Computed values

formula  space group  system  theory  remark  ΔE_f [eV]
Sc2ZrGa9  P4/mmm, no. 123  point defect V_Ga^{0} (site 4 of 4), 24-atom cell, from the pure elements  r²SCAN  doubtful  0.36
In2Au4SbBi  I4/mmm, no. 139  point defect V_In^{0}, 32-atom cell, from the pure elements  HSE  doubtful: it includes the strain energy of another functional's geometry  0.79
InGa6As7  I-4m2, no. 119  point defect V_As^{0} (site 2 of 4), 28-atom cell, from the pure elements  PBEsol+D3  doubtful: it includes the strain energy of another functional's geometry  3.10
TaWIr6  P-6m2, no. 187  point defect V_Ir^{0} (site 1 of 2), 24-atom cell, from the pure elements  HSE  doubtful: it includes the strain energy of another functional's geometry  3.27
Pb7SSe4Te2  I4mm, no. 107  point defect V_Pb^{0} (site 3 of 7), 28-atom cell, from the pure elements  r²SCAN  -  1.70
Sc6Sn2N  Fm-3m, no. 225  point defect Sn_i^{0}, 36-atom cell, from the pure elements  r2SCAN+SOC  doubtful: it includes the strain energy of another functional's geometry  2.55
V3W5  P4/mmm, no. 123  point defect v_W^{0} (next to 5 V and 9 W), 32-atom cell, V-rich  GGA-PBEsol  -  4.04
Cu3NbSe3Te  R3m, no. 160  point defect V_Se^{0}, 32-atom cell, from the pure elements  r²SCAN  -  4.09
LaAl3Ge2  P6_3/mmc, no. 194  point defect V_Ge^{0}, 48-atom cell, from the pure elements  GGA-PBEsol  -  1.14
La2CuZn4Ga3  P-4m2, no. 115  point defect H_i^{0}, 30-atom cell, from the pure elements  r2SCAN+SOC  doubtful: it includes the strain energy of another functional's geometry  -0.47
La2AsTe  P4/mmm, no. 123  point defect As_Te^{0}, 32-atom cell, from the pure elements  HSE  doubtful: it includes the strain energy of another functional's geometry  -0.44
AuAgCu2  P4/mmm, no. 123  point defect V_Cu^{0}, 32-atom cell, from the pure elements  GGA-PBEsol  -  0.67